compound; symmetry; system; theory; remark; result; experiment
cesium rubidium selenide (CsRb3Se6); Cm; -; GGA-PBEsol; -; ΔHf -0.81 eV atom⁻¹; -
face-centered cubic Sn(1 1 1); -; thickness t = 11.2 Å; GGA-PBE; -; electronic density of states near the Fermi level (within about 0.2 eV) 0.558 states/eV per atom; -
GeCr2SiSe6; -; nanosheet; DFT-LDA; -; maximum spin magnetic moment on a single atom 3.374 μB; -
MnGe; P213; -; GGA-PBEsol; doubtful; electronic density of states near the Fermi level (within about 0.2 eV) 0.715 states/eV per atom; -
nickel silicide (NiSi); Pmmn; (0 1 0) surface, thickness t = 6.5 Å; vdW-DF2; -; work function 4.77 eV; NiSi (Pnma): work function = 4.7 eV
NiCu; C2/m; (110) surface, 9.5 Å film; MACE-MPA-0 (machine-learned potential); -; E_surf 2.08 J/m²; -
Cd2SeTe; R3m; Se(Te)^0 defect, 28-atom simulation cell; PBE0@PBE; -; "computed widest band gap in the vicinity of the Fermi level 1.637 eV; computed HOMO-LUMO gap 1.637 eV"; -
4H-ZnS(10-10); -; thickness t = 16.7 Å; PBEsol+D3; -; conduction band minimum below the vacuum level 4.18 eV; ZnS (phase not stated): electron affinity = 3.8 eV
intermetallic CdPt3; Pm-3m; La(Cd) defect, substituted fraction x = 1/8; GGA-PBEsol; -; electronic density of states near the Fermi level (within about 0.4 eV) 0.770 states/eV per atom; -
Pb3S2Se; P-3m1; Sb(S) defect, substituted fraction x = 1/8; PET-MAD-S 1.6 (machine-learned potential); -; substitutional energy 1.85 eV; -
lanthanum iron silicide (LaFeSi); P4/nmm; V(Si)^0 defect, 24-atom supercell, referenced to the pure elements; GGA-PBE; doubtful: it includes the strain energy of another functional's geometry; formation energy 3.79 eV; -
Na2LiGa3S3Se3; P31m; -; HSE06@PBE; -; computed minimum vertical band gap 2.083 eV; -
intermetallic NbAl12; Im-3; -; PET-OMAD-S (machine-learned potential); -; lowest ω_opt(Γ) (< 0 if imaginary) 122.2 cm⁻¹; -
CuPt-ordered InGaSb2(11-20); -; thickness t = 8.9 Å; PET-MAD-S 1.6 (machine-learned potential); -; E_surf 0.47 J/m²; -
antifluorite Mg2Sn; -; -; PBE+D3(BJ); -; computed energy gap 0.00 eV; band gap = 0.33 eV (0 K, indirect)
magnesium zinc aluminum oxide (MgZnAl4O8); F-43m; -; GGA-PBEsol; -; "Voigt–Reuss–Hill shear modulus 100.3 GPa; Young's modulus (Voigt–Reuss–Hill average) 257.3 GPa; highest phonon frequency at q = 0 for the cell used in the calculation 748.6 cm⁻¹; formation energy referenced to the Fd-3m phases of MgAl2O4 and ZnAl2O4 -1.692 meV/atom; Voigt-Reuss-Hill Poisson ratio ν_VRH 0.282; polycrystalline P-wave velocity 9.019 km s⁻¹"; -
RbSn2AsBr2; P-6m2; Te substituting for Br, 1 in 8; GGA-PBE; doubtful; "net magnetic moment of the simulation cell (spin only) 0.420 μB; maximum spin magnetic moment on a single atom 0.028 μB"; -
Ge3Si5; Amm2; Cu(i)^0 defect, biaxially strained by +1% in the (100) plane ({110} in cubic notation), cell of 32 atoms, germanium-rich conditions; r²SCAN; doubtful: it includes the strain energy of another functional's geometry; formation energy 1.74 eV; -
hexagonal H2CdO2; -; Li(i)^0 defect, 30-atom supercell, referenced to the pure elements; r²SCAN+D3(BJ); -; formation energy -0.34 eV; -
indium gallium aluminum phosphide (In3Ga4AlP8); Pm; Zn(Ga) defect (site 2 of 4), substituted fraction x = 1/8; GGA-PBE; -; "lattice constant a 6.974 Å; b-axis lattice constant 3.980 Å; lattice constant c 13.33 Å; average nearest-neighbor distance at the 4-coordinate dopant site 2.397 Å; relative change in mean atomic volume -0.244 %"; -
niobium tungsten sulfide (NbWS4); Cm; nanosheet, thickness 1 layer; PBE+D3(BJ); -; work function 5.87 eV; -
ferroelectric LiNbO3(11-20); -; thickness t = 7.7 Å; GGA-PBEsol; -; conduction band minimum below the vacuum level 4.33 eV; LiNbO3 (R3c): electron affinity = 1.5 eV
intermetallic TiNbRuAl2; I4mm; -; PET-OMat-S (machine-learned potential); -; ΔHf -0.40 eV atom⁻¹; -
spinel MnRh2O4; -; V(Rh)^0 defect, 28-atom simulation cell; GGA-PBEsol; -; computed HOMO-LUMO gap 0.000 eV; -
zirconium titanium indium nitride (ZrTiInN); P-6m2; (11-20) surface, thickness t = 8.0 Å; GGA-PBE; -; electronic density of states near the Fermi level (within about 0.2 eV) 0.611 states/eV per atom; -
intermetallic CaLaCd2; -; thin film exposing the (110) face, t ≈ 11 Å, outermost Ca atoms replaced with Y; GGA-PBE; -; computed energy gap 0.00 eV; -
aluminum arsenide (AlAs); -; (1 1 0) surface, thickness t = 10.1 Å; GGA-PBEsol; -; computed energy gap 0.75 eV; bulk AlAs (zincblende, F-43m): band gap = 2.15 eV (298 K)
indium gallium aluminum nitride (In2GaAl2N5); R3m; -; HSEsol; -; "computed widest band gap in the vicinity of the Fermi level 1.807 eV; computed HOMO-LUMO gap 1.807 eV"; -
Ge2PBr; -; Li(Ge) defect (3-fold site) in a sheet, with 12.5% lithium; GGA-PBE; doubtful; "net magnetic moment of the simulation cell (spin only) 0.280 μB; maximum spin magnetic moment on a single atom 0.035 μB"; -
scandium gold tin germanide (Sc4Au4SnGe3); P-43m; -; r²SCAN; -; "hole effective mass mh* harmonically averaged over directions 0.242 m₀; Voigt–Reuss–Hill shear modulus 47.29 GPa; Young's modulus (Voigt–Reuss–Hill average) 123.4 GPa; formation energy referenced to the F-43m phases of ScAuSn and ScAuGe 11.73 meV/atom; Voigt-Reuss-Hill Poisson ratio ν_VRH 0.305; polycrystalline P-wave velocity 4.407 km s⁻¹"; -
Bi5SbSe4Te5; P3m1; I(Se) defect (site 3 of 4), with 25% iodine; r²SCAN+D3(BJ); -; "lattice constant a 4.371 Å; lattice constant c 30.05 Å; average nearest-neighbor distance at the 3-coordinate dopant site 3.214 Å; relative change in mean atomic volume 4.252 %"; -
scandium indium nitride (Sc4InN5); C2/m; (1 0 0) surface, thickness t = 18.4 Å; GGA-PBE; -; work function 3.03 eV; -